| formula | symmetry | system | functional | remark | result |
|---|---|---|---|---|---|
| Y3Cu4Zn2 | C2/m | (110) surface, 11.6 Å film | HSEsol | - | density of states N(E) averaged over approximately E_F ± 0.2 eV 0.588 states/eV per atom |
| Al₆Zn₂Sr | No. 123 | Ba_Sr, 1 in 4 | r2SCAN meta-GGA | - | a-axis length 4.119 Å; lattice parameter c 9.891 Å; mean dopant–neighbour distance over the 16 closest atoms 3.426 Å; ΔV/V (per-atom volumes) 1.150 % |
| Al₃Au₂PtTi₂Hf | No. 38 | - | PET-OMAD-S (machine-learned potential) | - | atomic volume 16.8 Å³ per atom |
| Ru₂Sr₃LiO₉ | No. 147 | Ba_Sr (site 1 of 2), 1 in 9 | HSE06 hybrid DFT | - | density of states N(E) averaged over approximately E_F ± 0.4 eV 0.408 states/eV per atom |
| PbIn₂HgBr₄ | No. 12 | - | DFT (PBEsol) | - | atomic volume 31.0 Å³ per atom |
| AuNiPdMn | No. 119 | Zn_Ni, 1 in 8 | DFT (PBEsol) | - | ΔE_sub -0.99 eV |
| CoGe | Pnma | (100) surface, 10.7 Å film | r2SCAN meta-GGA | - | workfunction 4.84 eV |
| Cu₄Ru₂La₃ | No. 12 | (110) slab, 7.8 Å film | optB86b-vdW | doubtful: it includes the strain energy of another functional's geometry | surface energy per unit area 1.31 J/m^2 |
| AlGa₂BN₄ | No. 111 | V_Ga×, 32-atom cell | HSE12s | - | computed largest gap near E_F 1.815 eV; M_tot per cell 3 Bohr magnetons; highest spin moment of any atom 0.485 Bohr magnetons |
| Sn₂Pb₂MgSe₅ | No. 44 | V_Sn× (site 2 of 2), 30-atom cell, from the pure elements | r2SCAN meta-GGA | - | defect formation energy 0.71 eV |
| Ga₃Y₅ | No. 12 | V_Y× (site 4 of 4), 32-atom cell | HSE06 hybrid DFT | - | density of states N(E) averaged over approximately E_F ± 0.4 eV 0.642 states/eV per atom |
| GaSiTe₄ | No. 82 | S_Te, 1 in 20 | HSE06 hybrid DFT | - | density of states N(E) averaged over approximately E_F ± 0.4 eV 0.410 states/eV per atom |